Ti(HF)NF<sub>2</sub> adsorbate on the N/Ti-terminated TiN(100) facet
functional: RPBE//rev-vdW-DF2
remark: the same calculation in rev-vdW-DF2 missed its lab check; a bond is so stretched that an adsorbate may be little more than its pieces; some starts fell apart, so it may be short-lived
formation energy relative to Ti(s), HF(g), NH<sub>3</sub>(g) and H<sub>2</sub>(g): -3.70 eV

MoHCp2 adsorbed on Mo(111)
functional: r2SCAN+rVV10//rev-vdW-DF2
remark: the same calculation in rev-vdW-DF2 missed its lab check; some starts fell apart, so it may be short-lived
energy of formation from Mo(s), CH<sub>4</sub>(g) and H<sub>2</sub>(g): 8.07 eV

atomic N coadsorbed with 4.0 preadsorbed C atoms per nm² on Rh(111), cell cross-section 1.01 nm^2
functional: RPBE//rev-vdW-DF2
remark: the same calculation in rev-vdW-DF2 missed its lab check on clean surfaces
formation energy ΔE<sub>f</sub> with respect to gaseous NH<sub>3</sub> and H<sub>2</sub>: 1.20 eV
E<sub>ads</sub> − E<sub>ads</sub>(clean surface), positive if weaker: 0.43 eV

Cl on O's site in amorphous In-Ga-Zn oxide (In:Ga:Zn = 2:1:2), at an O site originally bonded to Zn at 2.01 Å, In at 2.08 Å, In at 2.19 Å, In at 2.24 Å, Fermi level at the conduction band minimum, against ½Cl2 and ½O2
functional: r²SCAN
remark: a learned potential made the glass; not checked against measurements; one site in one model
E<sub>form</sub>, charge state +1: 1.87 eV

cyclo[CH(SiH2)CHCHCHCH] adsorbed on Mo/Si-terminated tetragonal MoSi2(110)
functional: r2SCAN+rVV10//rev-vdW-DF2
remark: the same calculation in rev-vdW-DF2 missed its lab check
ΔE<sub>form</sub> with SiH<sub>4</sub>, CH<sub>4</sub> and H<sub>2</sub> gases as the energy reference: 4.34 eV

IrCl on CO-precovered Ir(111) (7.8 CO/nm²), cell cross-section 1.03 nm^2
functional: r2SCAN+rVV10//rev-vdW-DF2
remark: the same calculation in rev-vdW-DF2 missed its lab check on clean surfaces; the layer rearranges into a higher form than its reference, and a lower one may exist
energy of formation from Ir(s), HCl(g) and H<sub>2</sub>(g): 0.63 eV
E<sub>ads</sub> − E<sub>ads</sub>(clean surface), positive if weaker: 0.68 eV

hydrogen interstitial (H_i) in the vicinity of the monolayer WSe<sub>2</sub>/a-HfO<sub>2</sub> interface, 0.3 Å into the monolayer WSe2 from interface 1, bonded to 1 O at charge +1, bonded to 1 Hf at charge -1, Fermi level at the VBM of monolayer WSe2, against H2 molecules
functional: HISS
remark: one site in one model; not checked against measurements
E<sub>form</sub>(q = 0): 2.01 eV

SiC on Si-terminated NiSi<sub>2</sub>(111)
functional: RPBE//rev-vdW-DF2
remark: the same calculation in rev-vdW-DF2 missed its lab check
ΔE<sub>form</sub> with CH<sub>4</sub>, SiH<sub>4</sub> and H<sub>2</sub> gases as the energy reference: 3.34 eV

CNH<sub>2</sub> adsorbate on the Hf/N-terminated HfN(100) facet
functional: optB88-vdW//rev-vdW-DF2
remark: the same calculation in rev-vdW-DF2 missed its lab check; the program warned about an electronic state
ΔE<sub>form</sub> with CH<sub>4</sub>, NH<sub>3</sub> and H<sub>2</sub> gases as the energy reference: 2.29 eV

N occupying the oxygen site in underdense a-InGaZnO<sub>4</sub> (ρ = 4.75 g cm⁻³), E<sub>F</sub> = E<sub>C</sub>, μ = ½E(N<sub>2</sub>) and ½E(O<sub>2</sub>), site with original d(O–Ga) = 1.83 Å, d(O–Zn) = 2.00 Å, d(O–In) = 2.06 Å
functional: DD-PBE0
remark: a learned potential made the glass; not checked against measurements, and a related check on crystals missed; one site in one model
E<sub>form</sub>, charge state +1: 6.49 eV
E<sub>form</sub>, charge state -1: 3.35 eV

missing O atom near the interface of amorphous Al<sub>2</sub>O<sub>3</sub> with amorphous InGaZnO<sub>4</sub>, interface 2, depth 5.1 Å into a-InGaZnO<sub>4</sub>, CN(In) = 2, CN(Zn) = 2, Fermi energy at the a-InGaZnO<sub>4</sub> VBM, molecular O<sub>2</sub> as reference
functional: HSE06
remark: one site in one model; includes a wider rearrangement of the stack; not converged with the cell's size; a lower structure may be missing; not checked against measurements
E<sub>form</sub>(q = +2): -2.24 eV

interstitial oxygen in amorphous indium gallium zinc oxide (In:Ga:Zn = 5:1:6), at a site where it rests at charge 0 as a peroxide ion, with O bonded to In at 2.24 Å, In at 2.31 Å, Zn at 2.42 Å, and O bonded to In at 2.20 Å, In at 2.31 Å, In at 2.35 Å, Fermi level at the conduction band minimum, against ½O2
functional: DD-PBE0
remark: a learned potential made the glass; not checked against measurements, and a related check on crystals missed; a single hole may be bound too weakly; one site in one model
E<sub>form</sub>, charge state -1: -0.09 eV

Ti(CH3CH(CH2)O)(CH3CH(CH3)O) adsorbed on Si/Ti-terminated C54-TiSi2(131) (axes a < b < c)
functional: RPBE//rev-vdW-DF2
remark: the same calculation in rev-vdW-DF2 missed its lab check
formation energy relative to Ti(s), CH<sub>4</sub>(g), H<sub>2</sub>O(g) and H<sub>2</sub>(g): 2.17 eV

NH on Al-terminated Al<sub>3</sub>Ti(110)
functional: optB88-vdW//rev-vdW-DF2
remark: the same calculation in rev-vdW-DF2 missed its lab check
formation energy ΔE<sub>f</sub> with respect to gaseous NH<sub>3</sub> and H<sub>2</sub>: -1.20 eV

near-interface C_Si in SiO<sub>2</sub>/4H-SiC (polar faces), 1.4 Å into the 4H-SiC from interface 2, the C face, (000-1), of 4H-SiC against SiO2, at a site bonded to 4 C, Fermi level at the VBM of 4H-SiC, against graphite and Si
functional: HISS
remark: one site in one model; includes a wider rearrangement of the stack; not checked against measurements
E<sub>form</sub>(q = +2): 2.14 eV
E<sub>form</sub>(q = -2): 11.64 eV

intermetallic RuAl (Pm-3m, cubic), neutral vacant aluminum site (Va<sub>Al</sub>)
functional: RPBE on r2SCAN geometries
remark: not checked against measurements; the vacancy wasn't relaxed in its final electronic state; the vacancy reconstructs
formation energy with μ_Al = E<sub>bulk</sub>(Al): 3.54 eV

interstitial oxygen in amorphous indium gallium zinc oxide (In:Ga:Zn = 4:1:1), at a site where it rests at charge 0 as a peroxide ion, with O bonded to Ga at 1.89 Å, In at 2.26 Å, and O bonded to Zn at 1.98 Å, In at 2.21 Å, Ga at 2.21 Å, Fermi level at the conduction band minimum, against ½O2
functional: HSE06 (relaxed in HSE06)
remark: a learned potential made the glass; not checked against measurements, and a related check on crystals missed; one site in one model
E<sub>form</sub>, charge state 0: 1.22 eV

CH2OH adsorbed on N-terminated ε-TaN(10-11)
functional: optB88-vdW//rev-vdW-DF2
remark: the same calculation in rev-vdW-DF2 missed its lab check
ΔE<sub>form</sub> with CH<sub>4</sub>, H<sub>2</sub>O and H<sub>2</sub> gases as the energy reference: -0.05 eV

peroxide defect formed by hole self-trapping (charge state +2) in amorphous In-Ga-Zn-O (In:Ga:Zn = 1:3:6), on atoms within a few Å of an O site at the top of the valence band, originally bonded to Zn at 1.93 Å, Zn at 2.02 Å, Zn at 2.03 Å, Zn at 2.13 Å, Fermi level at the conduction band minimum, against the perfect film
functional: HSE06
remark: a learned potential made the glass; not checked against measurements, and a related check on crystals missed; one site in one model
E<sub>form</sub>, charge state +2: 3.34 eV

F on O's site in amorphous In-Zn oxide (In:Zn = 1:2), at an O site originally bonded to Zn at 1.95 Å, Zn at 2.03 Å, In at 2.12 Å, In at 2.51 Å, Fermi level at the conduction band minimum, against ½F2 and ½O2
functional: r²SCAN
remark: a learned potential made the glass; not checked against measurements; one site in one model
E<sub>form</sub>, charge state +1: -1.73 eV

CH<sub>3</sub>CHOH adsorbed on the Ru(0001) surface
functional: RPBE//rev-vdW-DF2
remark: the same calculation in rev-vdW-DF2 missed its lab check
ΔE<sub>form</sub> with CH<sub>4</sub>, H<sub>2</sub>O and H<sub>2</sub> gases as the energy reference: 2.47 eV

interstitial N<sub>2</sub> molecule in a-InGaZnO of composition In:Ga:Zn = 2:1:3, cavity-adjacent site, molecular η¹-N<sub>2</sub> when q = 0, terminal N not metal-coordinated, bound N at r(Zn–N) = 2.48 Å, E<sub>C</sub> − E<sub>F</sub> = 0, relative to N<sub>2</sub>(g)
functional: HISS
remark: a learned potential made the glass; not checked against measurements; without dispersion; one site in one model
E<sub>form</sub>, charge state 0: 2.04 eV

an interstitial N2 molecule in amorphous In-Ga-Zn oxide (In:Ga:Zn = 1:1:4), mean over sites beside voids, Fermi level at the conduction band minimum, against N2 gas
functional: HISS
remark: a learned potential made the glass; not checked against measurements; without dispersion
E<sub>form</sub>, charge state 0: 1.09 eV

Mo(N(CH3)2)3(NH2) adsorbed on Mo/N-terminated β-Mo2N(001)
functional: RPBE//rev-vdW-DF2
remark: the same calculation in rev-vdW-DF2 missed its lab check
formation energy relative to Mo(s), CH<sub>4</sub>(g), NH<sub>3</sub>(g) and H<sub>2</sub>(g): 6.68 eV